Compound & Case & Theory & out-of-plane translational kinetic energy of the GeBr group at time 20.48 fs [eV] & out-of-plane translational kinetic energy of the GeBr group at time 39.89 fs [eV] & out-of-plane translational kinetic energy of the GeBr group at time 61.03 fs [eV] & out-of-plane translational kinetic energy of the GeBr group at time 89.19 fs [eV] & out-of-plane translational kinetic energy of the GeBr group at time 120 fs [eV] & out-of-plane translational kinetic energy of the GeBr group at time 158.44 fs [eV] \\
\hline
pristine Ge(100) in the p(2×2) buckled-dimer reconstruction after an uptake of 1.6 Br atoms nm⁻² & recoil ejection of GeBr from the surface, 1.28 nm² cell, 0 K, one simulation of a 6.775 eV kick along the outward normal to the whole GeBr unit, which is anchored by 3 Ge-Ge bonds and whose Ge sits 2.18 Å below the top atom & r²SCAN molecular dynamics & 5.86 & 4.32 & 3.18 & 2.30 & 1.58 & 0.93 \\